First-principles data

| Formula | Space group | Case | Functional | Result |
|---|---|---|---|---|
| AlN | Fm3̄m | +2% biaxial strain parallel to (111), zero out-of-plane strain | DFT-PBEsol | average nearest-neighbor distance 2.049 angstrom; shortest Al–X distance (X in the first shell) 2.049 angstrom; distance from Al to its farthest first-shell neighbor 2.049 angstrom |
| Au₄FN | P4̄3m | at 2.5 gigapascals | B3LYP | calculated direct band gap 1.147 eV |
| CrMoN₂ | P3m1 | -2% [11̄00] uniaxial strain | TPSS | near-Fermi-level density of states (DOS, window half-width ≈ 0.4 eV) 0.525 states/eV per atom; energy difference ΔE with respect to the unstrained lattice 5.325 meV atom⁻¹; σ_uniaxial (tensile > 0) -9.579 GPa |
| Al₂NP | P3m1 | - | SevenNet-0 (machine-learned potential) | atomic volume 15 A^3/atom |